{"formula": "Pt2Mo-type Ni2Mo", "sg": "Immm, #71", "case": "(011) surface, Ni-terminated, with Mo beneath", "xc": "r2SCAN", "direction-averaged surface stress (tensile positive) [N/m]": 3.7}
{"formula": "Ba2MgIr intermetallic", "sg": "R3m, #160", "xc": "r2SCAN+rVV10", "single-layer strain on separation from the parent crystal [%]": 0.4, "bulk layer spacing d [Å]": 8.34, "shortest interlayer contact [Å]": 4.89}
{"formula": "calcium iron rhenium oxide Ca2FeReO6", "sg": "P21/c, #14", "case": "(001) surface, Ca2O2-terminated, with 2 O beneath and, on the other side, terminated by 2 O, with FeRe beneath", "xc": "r2SCAN", "γ_avg [J m-2]": 1.30, "mean surface stress (f_xx + f_yy)/2 (tension positive) [N/m]": 0.7}
{"formula": "α-zinc diphosphide", "case": "Ge atom occupying a P lattice site (GeP), site 8b at 0.18 0.7 0.44", "xc": "DD-RSH-CAM", "ε(+/0) − E_v [eV]": 0.35, "E_c − ε(+/0) [eV]": 1.81, "ε(0/−) − E_v [eV]": 0.91, "E_c − ε(0/−) [eV]": 1.25}
{"formula": "hafnium zirconate (HfZrO4)", "sg": "P-1, #2", "case": "N atom occupying an O lattice site (NO), site 2i at 0.43 0.17 0.34", "xc": "r2SCAN with HSE06 band edges", "remark": "further charges may be stable", "number of unpaired electrons per defect of charge +3": 0.00, "number of unpaired electrons per defect of charge +2": 1, "number of unpaired electrons per defect of charge +1": 0.00, "number of unpaired electrons per defect of charge 0": 1, "number of unpaired electrons per defect of charge -1": 0.00}
{"formula": "zircon-type hafnium(IV) silicate", "case": "Si-vacancy pair (SiHf–VHf)", "xc": "PBE0", "remark": "the host may rearrange around Si_Hf–v_Hf(+2); the host may rearrange around Si_Hf–v_Hf(+1)", "ε(2+/+) − E_v [eV]": 1.07}
{"formula": "Li8TaNb7O24", "sg": "R3", "case": "Ti on Ta's site", "xc": "HSE06", "remark": "further charges may be stable", "ε(3+/2+) − E_v [eV]": 1.25, "E_c − ε(3+/2+) [eV]": 3.88, "ε(2+/−) − E_v [eV]": 1.36, "E_c − ε(2+/−) [eV]": 3.77}
{"formula": "scandium monosulphide (ScS)", "sg": "P63/mmc, #194", "case": "(0001) surface, terminated by half a layer of S, with Sc beneath", "xc": "r2SCAN", "change in distance of the outermost S atoms from the slab midplane on relaxation [Å]": -0.11}
{"formula": "thallium strontium manganese fluoride Tl4SrMn3F12", "sg": "Im-3m, #229", "case": "(100) surface, F-terminated, with Tl4F2 beneath, from the bulk band edges", "xc": "HSE06", "electron affinity [eV]": 1.85}
{"formula": "Ba4Si2Te5Se3", "sg": "P1", "case": "(100) surface, ending in Se (out of TeSe) over Ba2SiTe2 and 2 Se and, on the other side, ending in Te (out of TeSe) over Ba2SiTe2", "xc": "r2SCAN+rVV10", "γ_avg [J m-2]": 0.40, "mean surface stress (f_xx + f_yy)/2 (tension positive) [N/m]": 0.2}
{"formula": "Rb5InPb8 intermetallic", "sg": "R-3m, #166", "case": "(0001) surface, terminated by half a layer of Rb, with Pb beneath, from the bulk band edges", "xc": "HSE06", "ionisation energy [eV]": 2.17}
{"formula": "dicalcium stannate (Ca2SnO4)", "sg": "Pbam, #55", "case": "N atom occupying an O lattice site (NO), site 4g at 0.23 0.05 0", "xc": "r2SCAN with HSE06 band edges", "300 K emission peak width (FWHM) for capture of a VBM hole by the -1 charge state [eV]": 0.61}